Relaxed structures from a DFT study of HF adsorbed on Rh(100)

They can include metastable forms and reference structures, such as a clean host or a free molecule. Learned potentials proposed many of the starting structures, and made any amorphous part.

A slab (FHRh80), relaxed in rev-vdW-DF2 with the first 48 atoms held:
82
Lattice="10.7803 0 0 0 10.7803 0 0 0 25" pbc="T T F"
Rh 0 0 6
Rh 2.695 0 6
Rh 5.39 0 6
Rh 8.085 0 6
Rh 0 2.695 6
Rh 2.695 2.695 6
Rh 5.39 2.695 6
Rh 8.085 2.695 6
Rh 0 5.39 6
Rh 2.695 5.39 6
Rh 5.39 5.39 6
Rh 8.085 5.39 6
Rh 0 8.085 6
Rh 2.695 8.085 6
Rh 5.39 8.085 6
Rh 8.085 8.085 6
Rh 1.347 1.347 7.906
Rh 4.043 1.347 7.906
Rh 6.738 1.347 7.906
Rh 9.433 1.347 7.906
Rh 1.347 4.043 7.906
Rh 4.043 4.043 7.906
Rh 6.738 4.043 7.906
Rh 9.433 4.043 7.906
Rh 1.347 6.738 7.906
Rh 4.043 6.738 7.906
Rh 6.738 6.738 7.906
Rh 9.433 6.738 7.906
Rh 1.347 9.433 7.906
Rh 4.043 9.433 7.906
Rh 6.738 9.433 7.906
Rh 9.433 9.433 7.906
Rh 0 0 9.811
Rh 2.695 0 9.811
Rh 5.39 0 9.811
Rh 8.085 0 9.811
Rh 0 2.695 9.811
Rh 2.695 2.695 9.811
Rh 5.39 2.695 9.811
Rh 8.085 2.695 9.811
Rh 0 5.39 9.811
Rh 2.695 5.39 9.811
Rh 5.39 5.39 9.811
Rh 8.085 5.39 9.811
Rh 0 8.085 9.811
Rh 2.695 8.085 9.811
Rh 5.39 8.085 9.811
Rh 8.085 8.085 9.811
Rh 1.348 1.348 11.734
Rh 4.041 1.346 11.733
Rh 6.738 1.348 11.734
Rh 9.434 1.347 11.733
Rh 1.348 4.043 11.735
Rh 4.043 4.043 11.734
Rh 6.738 4.043 11.732
Rh 9.433 4.043 11.735
Rh 1.347 6.737 11.734
Rh 4.042 6.739 11.733
Rh 6.738 6.738 11.734
Rh 9.433 6.738 11.733
Rh 1.348 9.433 11.733
Rh 4.043 9.433 11.734
Rh 6.737 9.433 11.734
Rh 9.432 9.433 11.734
Rh 0 0 13.557
Rh 2.695 0 13.557
Rh 5.39 0.001 13.557
Rh 8.086 0 13.557
Rh 0 2.695 13.557
Rh 2.696 2.695 13.557
Rh 5.392 2.697 13.557
Rh 8.084 2.695 13.558
Rh 0 5.391 13.557
Rh 2.695 5.391 13.557
Rh 5.39 5.389 13.558
Rh 8.086 5.391 13.559
Rh 0 8.085 13.557
Rh 2.695 8.085 13.557
Rh 5.39 8.085 13.557
Rh 8.086 8.086 13.557
H 6.706 4.017 15.542
F 6.801 4.124 16.483

A slab (FHRh80), relaxed in rev-vdW-DF2 with the first 48 atoms held:
82
Lattice="10.7803 0 0 0 10.7803 0 0 0 25" pbc="T T F"
Rh 0 0 6
Rh 2.695 0 6
Rh 5.39 0 6
Rh 8.085 0 6
Rh 0 2.695 6
Rh 2.695 2.695 6
Rh 5.39 2.695 6
Rh 8.085 2.695 6
Rh 0 5.39 6
Rh 2.695 5.39 6
Rh 5.39 5.39 6
Rh 8.085 5.39 6
Rh 0 8.085 6
Rh 2.695 8.085 6
Rh 5.39 8.085 6
Rh 8.085 8.085 6
Rh 1.347 1.347 7.906
Rh 4.043 1.347 7.906
Rh 6.738 1.347 7.906
Rh 9.433 1.347 7.906
Rh 1.347 4.043 7.906
Rh 4.043 4.043 7.906
Rh 6.738 4.043 7.906
Rh 9.433 4.043 7.906
Rh 1.347 6.738 7.906
Rh 4.043 6.738 7.906
Rh 6.738 6.738 7.906
Rh 9.433 6.738 7.906
Rh 1.347 9.433 7.906
Rh 4.043 9.433 7.906
Rh 6.738 9.433 7.906
Rh 9.433 9.433 7.906
Rh 0 0 9.811
Rh 2.695 0 9.811
Rh 5.39 0 9.811
Rh 8.085 0 9.811
Rh 0 2.695 9.811
Rh 2.695 2.695 9.811
Rh 5.39 2.695 9.811
Rh 8.085 2.695 9.811
Rh 0 5.39 9.811
Rh 2.695 5.39 9.811
Rh 5.39 5.39 9.811
Rh 8.085 5.39 9.811
Rh 0 8.085 9.811
Rh 2.695 8.085 9.811
Rh 5.39 8.085 9.811
Rh 8.085 8.085 9.811
Rh 1.346 1.349 11.735
Rh 4.042 1.347 11.733
Rh 6.737 1.347 11.734
Rh 9.433 1.349 11.736
Rh 1.347 4.042 11.736
Rh 4.043 4.045 11.732
Rh 6.738 4.043 11.733
Rh 9.435 4.04 11.736
Rh 1.348 6.738 11.734
Rh 4.042 6.738 11.735
Rh 6.737 6.738 11.733
Rh 9.433 6.737 11.733
Rh 1.348 9.434 11.733
Rh 4.045 9.43 11.732
Rh 6.737 9.433 11.735
Rh 9.431 9.432 11.732
Rh 2.688 0.006 13.558
Rh 5.387 0 13.557
Rh 8.085 0 13.557
Rh 2.703 2.694 13.555
Rh 5.391 2.696 13.556
Rh 8.08 2.695 13.557
Rh 10.772 2.702 13.57
Rh 0 5.395 13.557
Rh 2.696 5.391 13.557
Rh 5.39 5.39 13.557
Rh 8.085 5.39 13.557
Rh -0.001 8.085 13.556
Rh 2.695 8.089 13.557
Rh 5.39 8.085 13.557
Rh 8.085 8.085 13.557
Rh 0.002 10.773 13.555
H 1.378 1.318 15.565
F 0.939 1.789 16.269

A slab (FHRh80), relaxed in rev-vdW-DF2 with the first 48 atoms held:
82
Lattice="10.7803 0 0 0 10.7803 0 0 0 25" pbc="T T F"
Rh 0 0 6
Rh 2.695 0 6
Rh 5.39 0 6
Rh 8.085 0 6
Rh 0 2.695 6
Rh 2.695 2.695 6
Rh 5.39 2.695 6
Rh 8.085 2.695 6
Rh 0 5.39 6
Rh 2.695 5.39 6
Rh 5.39 5.39 6
Rh 8.085 5.39 6
Rh 0 8.085 6
Rh 2.695 8.085 6
Rh 5.39 8.085 6
Rh 8.085 8.085 6
Rh 1.347 1.347 7.906
Rh 4.043 1.347 7.906
Rh 6.738 1.347 7.906
Rh 9.433 1.347 7.906
Rh 1.347 4.043 7.906
Rh 4.043 4.043 7.906
Rh 6.738 4.043 7.906
Rh 9.433 4.043 7.906
Rh 1.347 6.738 7.906
Rh 4.043 6.738 7.906
Rh 6.738 6.738 7.906
Rh 9.433 6.738 7.906
Rh 1.347 9.433 7.906
Rh 4.043 9.433 7.906
Rh 6.738 9.433 7.906
Rh 9.433 9.433 7.906
Rh 0 0 9.811
Rh 2.695 0 9.811
Rh 5.39 0 9.811
Rh 8.085 0 9.811
Rh 0 2.695 9.811
Rh 2.695 2.695 9.811
Rh 5.39 2.695 9.811
Rh 8.085 2.695 9.811
Rh 0 5.39 9.811
Rh 2.695 5.39 9.811
Rh 5.39 5.39 9.811
Rh 8.085 5.39 9.811
Rh 0 8.085 9.811
Rh 2.695 8.085 9.811
Rh 5.39 8.085 9.811
Rh 8.085 8.085 9.811
Rh 1.348 1.348 11.734
Rh 4.042 1.348 11.735
Rh 6.737 1.348 11.733
Rh 9.433 1.347 11.733
Rh 1.348 4.043 11.733
Rh 4.045 4.04 11.732
Rh 6.737 4.043 11.735
Rh 9.431 4.042 11.732
Rh 1.346 6.739 11.735
Rh 4.042 6.737 11.733
Rh 6.737 6.737 11.734
Rh 9.433 6.739 11.736
Rh 1.347 9.432 11.736
Rh 4.043 9.435 11.732
Rh 6.738 9.433 11.733
Rh 9.435 9.43 11.736
Rh 0 0.005 13.557
Rh 2.696 0 13.557
Rh 5.39 0 13.557
Rh 8.085 0 13.557
Rh -0.001 2.694 13.556
Rh 2.695 2.698 13.558
Rh 5.39 2.695 13.557
Rh 8.085 2.695 13.557
Rh 0.002 5.383 13.555
Rh 2.689 5.396 13.557
Rh 5.387 5.39 13.558
Rh 8.085 5.39 13.557
Rh 2.702 8.083 13.555
Rh 5.391 8.086 13.556
Rh 8.08 8.085 13.557
Rh 10.773 8.093 13.569
H 1.388 6.701 15.553
F 0.938 7.139 16.271

A slab (FHRh80), relaxed in rev-vdW-DF2 with the first 48 atoms held:
82
Lattice="10.7803 0 0 0 10.7803 0 0 0 25" pbc="T T F"
Rh 0 0 6
Rh 2.695 0 6
Rh 5.39 0 6
Rh 8.085 0 6
Rh 0 2.695 6
Rh 2.695 2.695 6
Rh 5.39 2.695 6
Rh 8.085 2.695 6
Rh 0 5.39 6
Rh 2.695 5.39 6
Rh 5.39 5.39 6
Rh 8.085 5.39 6
Rh 0 8.085 6
Rh 2.695 8.085 6
Rh 5.39 8.085 6
Rh 8.085 8.085 6
Rh 1.347 1.347 7.906
Rh 4.043 1.347 7.906
Rh 6.738 1.347 7.906
Rh 9.433 1.347 7.906
Rh 1.347 4.043 7.906
Rh 4.043 4.043 7.906
Rh 6.738 4.043 7.906
Rh 9.433 4.043 7.906
Rh 1.347 6.738 7.906
Rh 4.043 6.738 7.906
Rh 6.738 6.738 7.906
Rh 9.433 6.738 7.906
Rh 1.347 9.433 7.906
Rh 4.043 9.433 7.906
Rh 6.738 9.433 7.906
Rh 9.433 9.433 7.906
Rh 0 0 9.811
Rh 2.695 0 9.811
Rh 5.39 0 9.811
Rh 8.085 0 9.811
Rh 0 2.695 9.811
Rh 2.695 2.695 9.811
Rh 5.39 2.695 9.811
Rh 8.085 2.695 9.811
Rh 0 5.39 9.811
Rh 2.695 5.39 9.811
Rh 5.39 5.39 9.811
Rh 8.085 5.39 9.811
Rh 0 8.085 9.811
Rh 2.695 8.085 9.811
Rh 5.39 8.085 9.811
Rh 8.085 8.085 9.811
Rh 1.347 1.348 11.733
Rh 4.042 1.347 11.733
Rh 6.738 1.348 11.734
Rh 9.432 1.348 11.735
Rh 1.347 4.043 11.735
Rh 4.041 4.042 11.732
Rh 6.738 4.043 11.733
Rh 9.435 4.04 11.732
Rh 1.347 6.737 11.734
Rh 4.043 6.739 11.736
Rh 6.736 6.74 11.735
Rh 9.432 6.737 11.733
Rh 1.348 9.433 11.733
Rh 4.045 9.43 11.736
Rh 6.737 9.432 11.736
Rh 9.433 9.435 11.732
Rh 0 0 13.556
Rh 2.695 0 13.557
Rh 5.39 0.005 13.557
Rh 8.086 0 13.557
Rh 0 2.695 13.557
Rh 2.695 2.695 13.556
Rh 5.389 2.694 13.555
Rh 8.086 2.698 13.557
Rh 2.695 5.39 13.557
Rh 5.392 5.383 13.555
Rh 8.079 5.396 13.557
Rh 10.777 5.39 13.557
Rh 0.001 8.086 13.555
Rh 2.69 8.085 13.557
Rh 5.382 8.093 13.57
Rh 8.093 8.084 13.555
H 6.772 6.699 15.563
F 6.323 7.16 16.267
